Simulation summary

## Al2O3, recoiling Al atom, corundum structure, bonded to 6 O, 190-atom cell at 0 K, kicked about 3° off the line of one of its bonds, away from that neighbour, 14° from pointing at a bonded neighbour, 61° from the c axis, on a line that passes 0.5 Å from the O atom 1.9 Å ahead, one trajectory after a recoil of 29.7 eV
PBEsol on r²SCAN geometries results
remark: not checked against measurements
trajectory's peak potential energy above that of the defect-free crystal: 22.52 eV

## HfO2, primary knock-on oxygen atom, monoclinic baddeleyite lattice (a < b < c, β = 99°), single 24.8 eV recoil of an atom with 4-fold Hf coordination, simulation box of 192 atoms at 0 K, initial velocity roughly 3° from [010] and 48° from the vector to a bonded neighbor, along a line passing 0.4 Å from the O atom 2.7 Å in front
RPBE on r²SCAN geometries results
remark: not checked against measurements; may be off, as a trajectory didn't conserve energy well
trajectory's peak potential energy above that of the defect-free crystal: 18.04 eV

## MgO [Fm-3m, No. 225], primary knock-on oxygen atom, single 106 eV recoil event, 6 Mg nearest neighbours, 184-atom supercell at 0 K, initial velocity ~3° from [100] and 3° from the vector to one of those neighbours, aimed to miss the Mg atom 2.1 Å ahead by 0.1 Å
RPBE on r²SCAN geometries results
remark: not checked against measurements
trajectory's peak potential energy above that of the defect-free crystal: 65.62 eV

## AlN [P6_3mc, No. 186], primary knock-on nitrogen atom, WZ, PKA coordinated by 4 Al, 192 atoms, 0 K, recoil ≈3° off a bond axis and away from that neighbor, 68° to a PKA→bonded neighbor vector, 106° to c, impact parameter b = 1.4 Å for N 4.1 Å downrange, single run, E_PKA = 22.6 eV
r2SCAN meta-GGA results
remark: not checked against measurements
trajectory's peak potential energy above that of the defect-free crystal: 17.67 eV

## CSi [F-43m, No. 216], primary knock-on carbon atom, primary knock-on atom with 4 bonds to Si, initial kinetic energy 29.7 eV, directed along [-0.08 -1 -0.75], 33° from head-on with a bonded neighbor, aimed 0.5 Å wide of the C atom 3.0 Å ahead, one 184-atom simulation at 0 K
r²SCAN molecular dynamics results
potential energy increase ΔU with respect to the ideal lattice after 24.18 fs: 18.18 eV
potential energy increase ΔU with respect to the ideal lattice after 36.8 fs: 23.63 eV
potential energy increase ΔU with respect to the ideal lattice after 54.89 fs: 23.48 eV
potential energy increase ΔU with respect to the ideal lattice after 82.52 fs: 19.72 eV
potential energy increase ΔU with respect to the ideal lattice after 121.45 fs: 22.05 eV
potential energy increase ΔU with respect to the ideal lattice after 181.05 fs: 19.23 eV

## SiGe [F-43m], recoiling Ge atom, bonded to 4 Si, 144-atom cell at 0 K, kicked along [0.17 -1 0.01], 48° from pointing at a bonded neighbour, on a line that passes 1.6 Å from the Si atom 4.3 Å ahead, one trajectory after a recoil of 18.8 eV
r2SCAN meta-GGA results
remark: not checked against measurements
trajectory's peak potential energy above that of the defect-free crystal: 15.21 eV

## O2Si, primary knock-on silicon atom, alpha-quartz phase, 4 bonds to oxygen, simulation cell of 180 atoms at 0 K, initial velocity roughly 3° from straight at a bond partner, 3° from head-on to a bonded neighbour and 109° from c, O atom 1.6 Å forward along the launch line and 0.1 Å off it, one run with recoil energy 29.7 eV
r²SCAN molecular dynamics results
potential energy increase ΔU with respect to the ideal lattice after 36.74 fs: 19.51 eV
potential energy increase ΔU with respect to the ideal lattice after 56.72 fs: 21.27 eV
potential energy increase ΔU with respect to the ideal lattice after 81.52 fs: 18.63 eV
potential energy increase ΔU with respect to the ideal lattice after 122.46 fs: 17.58 eV
potential energy increase ΔU with respect to the ideal lattice after 185.75 fs: 16.72 eV
potential energy increase ΔU with respect to the ideal lattice after 276.43 fs: 15.01 eV

## N4Si3, primary knock-on nitrogen atom, beta-Si3N4, struck atom on no threefold rotation axis, 3 bonds to Si, box of 182 atoms at 0 K, initial kinetic energy 29.7 eV directed along [-0.5 1 -0.5 -0.02], 62° from the vector to a bonded atom, N atom 4.8 Å ahead and 0.0 Å off the recoil line, single simulation
PBEsol on r²SCAN geometries results
remark: not checked against measurements
trajectory's peak potential energy above that of the defect-free crystal: 23.24 eV